Calculated properties

According to r2SCAN, hexagonal NiGa (space group P6/mmm, no. 191) has a resistivity at 300 K of a square wire 8 nm wide in r2SCAN of 6.5 μΩ cm.
At the r2SCAN level, ThCr2Si2-type ScCo₂Si₂ shows a resistivity at 300 K of a square wire 8 nm wide in r2SCAN of 19.3 μΩ cm.